Compound, Symmetry, Case, Theory, Remark, Result, measured
BiInMn2O6, R3, -, vdW-DF-C09, -, largest atomic spin magnetic moment 4.012 μ_B, -
CoNi3, R-3m, -, PBEsol+SOC, -, DOS within ~0.2 eV of E_F 1.232 states/eV per atom; largest atomic spin magnetic moment 1.649 μ_B; largest orbital moment magnitude on any atom 0.068 μ_B, "CoNi3 (Fm-3m): ordered moment 1.9 μB (for Co, neutron diffraction)"
InHg2AgS4 (0 1 0), "Cm, monoclinic", 8.2-Å-thick slab, MS-PBEl, doubtful: it includes the strain energy of another functional's geometry, surface energy γ 0.1 J m⁻², -
ZnHgSTe, "P-4m2, tetragonal", "Cl(Te) defect (next to 4 Hg), sublattice concentration 1/8", r²SCAN, -, length of lattice vector a 4.208 Å; cell length c 12.26 Å; mean distance between the dopant and its 4 nearest neighbours 2.918 Å; ΔV_atom/V_atom 0.245 %, -
Ga3In4N7, "I-4m2, tetragonal", "As(N) defect (site 1 of 4), x_As = 7.14%", HSE06, -, theoretical max. energy gap near E_F 0.299 eV; theoretical HOMO-LUMO gap 0.299 eV, -
Nb3Ta2CN4, "P-6m2, hexagonal", "B(N) defect (next to 3 Nb and 3 Ta), sublattice concentration 1/16", HSE06, -, DOS within ~0.4 eV of E_F 0.299 states/eV per atom, -
In6PAs3Sb2, P-4m2, "Zn substituting for In (next to 4 As), 1 in 12", HSE06, -, theoretical max. energy gap near E_F 0.250 eV; theoretical HOMO-LUMO gap 0.000 eV, -
KSb2Se4, "P-1, triclinic", "neutral Se(Sb) defect (5-fold site), 28 atoms per supercell, pure elements as reference", SevenNet-l3i5 (machine-learned potential), doubtful: it relaxed to a cell whose proportions differ from the given one's by over 8%, formation energy E_f 1.2 eV, -
Sn6GaIn8 (10-11), "R-3, rhombohedral", 13.6-Å-thick slab, HISS, -, theoretical bandgap 0.0 eV, -
AlFeCo2, "Fm-3m, cubic", "Cd(Al) defect, sublattice concentration 1/8", r²SCAN, doubtful, total magnetization of the cell 41.11 μ_B, -
AlVO3 (1 1 0), "P2_1/m, monoclinic", 10.4-Å-thick slab, r²SCAN, not the ground state, surface energy γ 1.2 J m⁻², -
Rb3OI (11-20), "P6_3/mmc, hexagonal", 11.6-Å-thick slab, r2SCAN+D4, -, IP 1.5 eV, -
AlV6Ge, "Pm-3, cubic", "neutral Ge(Al) defect, 32-atom simulation cell", r²SCAN, -, mean outward displacement of first-shell atoms from the defect site -0.010 Å; maximum atomic displacement in the host lattice 0.012 Å, -
UOSe, "P4/nmm, tetragonal", "Cl(Se) defect, x_Cl = 25%", PBEsol+SOC, doubtful, DOS within ~0.4 eV of E_F 1.624 states/eV per atom, -
Ag2SO3 (0 0 1), "P2_1/c, monoclinic", 4.7-Å-thick slab, r²SCAN, -, CBM depth below vacuum 3.3 eV, -
Co3VZr2, "R-3m, rhombohedral", -, r²SCAN, -, theoretical bandgap 0.0 eV, -